Compound, Space group, System, Method, Remark, Result
Li2BaMg2Si2, R-3m, "(10-10) surface, 5.2 Å film", BLYP, -, density of states within about 0.2 eV of the Fermi energy 0.352 states/eV per atom
GeSc₂Se, R3̄m, -, HSE06, -, density of states within about 0.2 eV of the Fermi energy 0.141 states/eV per atom
AgSr₂Zn, P4/mmm, "(110) facet, 10.9 Å slab", r2SCAN+SOC, -, density of states within about 0.2 eV of the Fermi energy 0.809 states/eV per atom
Bi₇La₃, Cmmm, "(010) facet, 13.1 Å slab", HSE06, -, density of states within about 0.2 eV of the Fermi energy 0.459 states/eV per atom
AlPt₆Y₂, C2/m, -, r2SCAN-L, -, density of states within about 0.2 eV of the Fermi energy 0.433 states/eV per atom
Cu₅PdZn₆, Cmmm, "(010) facet, 11.4 Å slab", HISS, -, density of states within about 0.2 eV of the Fermi energy 0.302 states/eV per atom
SeTe₃W₂, Pm, "freestanding sheet, 4-layer slab", r2SCAN+D3(BJ), -, density of states within about 0.2 eV of the Fermi energy 0.169 states/eV per atom
Co₂RhSc₃, P4/mmm, "(110) facet, 8.8 Å slab", r²SCAN, -, density of states within about 0.2 eV of the Fermi energy 0.626 states/eV per atom; near-EF spin polarization -25.39 %; maximum local spin moment 1.469 μB
GeSeTe, Pmm2, -, rVV10, -, density of states within about 0.2 eV of the Fermi energy 0.360 states/eV per atom; Fermi-surface average of vF 5.365 10⁵ m/s; Voigt–Reuss–Hill shear modulus 12.11 GPa; aggregate Young's modulus Y (VRH) 32.08 GPa; VRH Poisson's ratio 0.325
Ba₂InMg₆, C2/m, "(100) facet, 10.6 Å slab", HISS, doubtful, density of states within about 0.2 eV of the Fermi energy 0.616 states/eV per atom
SnV, I4/mmm, "(001) facet, 14.8 Å slab", rSCAN, -, density of states within about 0.2 eV of the Fermi energy 0.591 states/eV per atom
KP₂Rh₂, I4/mmm, "(100) facet, 3.9 Å slab", MS-B86bl, -, density of states within about 0.2 eV of the Fermi energy 0.864 states/eV per atom